Computed values

r2SCAN run on SrNd2Ga2O7 (No. 9) finished: shear modulus = 78 GPa
r²SCAN+rVV10 run on Ag2SiS3(11-1) surface (No. 9) finished: surface energy = 0.5 J/m2
r²SCAN+rVV10 run on CsCuHfSe3 (No. 63) finished: mean surface energy of the equilibrium shape = 0.50 J/m², share of the equilibrium shape on its main form of face = 27 %, flatness of the equilibrium shape = 1.19, elongation of the equilibrium shape = 1.05, sphericity of the equilibrium shape = 0.92, formation energy of a 5 nm particle = -1.211 eV per atom
r2SCAN run on ZrGeSi(112) surface (No. 141) finished: work function = 4.0 eV
HSE06 run on SrCa3GeSi (P21/m) finished: energy of formation = -0.6 eV/atom
r2SCAN run on Hf5PbSnB8 (No. 156) finished: volume = 13 Å³/atom
r2SCAN run on Mn3Ni9Cd8In (No. 6) finished: density = 8.12 g/cm³, energy above competing phases = 136 meV/atom, cohesive energy = 2.97 eV/atom, states at Fermi level = 0.37 per eV per atom
r2SCAN run on SiSBr2 (C2/c), (130) surface finished: surface energy = 0.0 J/m2
r2SCAN run on LaB2C (R-3m) finished: energy of formation = -0.5 eV/atom
r²SCAN+rVV10 run on Lu3Th7Pt7Au3Pb7Sn3 (No. 160) finished: density = 12.67 g/cm³, energy above competing phases = 9 meV/atom, cohesive energy = 5.78 eV/atom
r2SCAN run on MgScTi2CN3 (No. 160) finished: energy of formation = -1.5 eV/atom
r2SCAN run on Ca4Mg3Zn8Os(CO3)16 (No. 148), nonmagnetic calculation finished: volume = 10 Å³/atom